compound	system	method	remark	quadrupole coupling C_Q of ¹⁷O [MHz]
amorphous InGaZnO4 with a low mass density of 5.53 g cm⁻³	O atom (bonded to 2 Ga and 2 Zn; to 2 Ga and 1 Zn without the defect; 3.15 Å from the defect) at interstitial H (charge +1; as a hydroxyl; nearest metals Zn at 2.5 Å, Ga at 2.5 Å, Zn at 2.5 Å, Ga at 2.7 Å and Zn at 3.0 Å)	HSE06 on r2SCAN geometries	such values missed their lab check; a learned potential made the glass; the sign means little, as η is near 1	4.25